DFT results

## Br⁻ coordination to aqueous [InBr(H2O)5]²⁺ forming [InBr2(H2O)4]⁺ and releasing H2O
ωB97M-V/C-PCM//B3LYP-D4 with no outer waters results
remark: the same calculation in ωB97M-V/SMD missed its lab check
log10 of the binding constant at 25 °C: 12.3

## complexation reaction [La(C2O4)(H2O)7]⁺ + C2O4²⁻ → [La(C2O4)2(H2O)4]⁻ + 3 H2O in water, ligand, in any protonation state: oxalate
LC-ωPBE-D3(BJ)/SMD//B3LYP-D4 with no outer waters results
remark: the same calculation in ωB97M-V/SMD missed its lab check; the method's mean absolute error on like measurements is 10.4 log units
log10 of the binding constant at 25 °C: 9.8

## aqueous-phase conversion of [Cr(H2O)6]³⁺ to [CrI(H2O)5]²⁺ by coordination of I⁻ and loss of H2O
ωB97M-V/SMD//B3LYP-D4 with no outer waters results
remark: this method missed its lab check; the method's mean absolute error on like measurements is 9.3 log units
log10 of the binding constant at 25 °C: 3.4
standard Gibbs energy of reaction at 25 °C: -19.6 kJ/mol

## aqueous complexation reaction [V(H2O)6]³⁺ + C5H7O2⁻ = [V(C5H7O2)(H2O)4]²⁺ + 2 H2O, ligand, in any protonation state: acetylacetonate
r2SCAN-D4/SMD//B3LYP-D4 with no outer waters results
remark: the same calculation in ωB97M-V/SMD missed its lab check; the method's mean absolute error on like measurements is 10.1 log units
log10 of the binding constant at 25 °C: 28.1

## formation of [Fe(C6H4O2)2]²⁻ from [Fe(C6H4O2)(H2O)4] and C6H4O2²⁻ with release of 4 H2O in aqueous solution, ligand, in any protonation state: catecholate
ωB97M-V/C-PCM//B3LYP-D4 with no outer waters results
remark: the same calculation in ωB97M-V/SMD missed its lab check
log10 of the binding constant at 25 °C: 27.6

## aqueous complexation reaction [Fe(H2O)6]³⁺ + C6H8N3O2⁻ = [Fe(C6H9N3O2)(OH)(H2O)3]²⁺ + 2 H2O, ligand, in any protonation state: L-histidinate
LC-ωPBE-D3(BJ)/SMD//B3LYP-D4 with no outer waters results
remark: the same calculation in ωB97M-V/SMD missed its lab check; the method's mean absolute error on like measurements is 10.4 log units
log10 of the binding constant at 25 °C: 33.4

## reaction [Pb(C2H7NO)(H2O)4]²⁺ + C2H7NO ⇌ [Pb(C2H7NO)2(H2O)]²⁺ + 3 H2O in aqueous solution, ligand, in any protonation state: ethanolamine
LC-ωPBE-D3(BJ)/SMD//B3LYP-D4 with no outer waters results
remark: the same calculation in ωB97M-V/SMD missed its lab check; the method's mean absolute error on like measurements is 10.4 log units
log10 of the binding constant at 25 °C: 7.1

## [Rh(H2O)6]^3+ + C2H3O2^- <=> [Rh(C2H3O2)(H2O)5]^2+ + H2O (aqueous), ligand, in any protonation state: acetate
PBE0-D3(BJ)/SMD//B3LYP-D4 with 12 explicit outer waters results
remark: the same calculation in ωB97M-V/SMD missed its lab check; the method's mean absolute error on like measurements is 3.3 log units
log10 of the binding constant at 25 °C: 5.9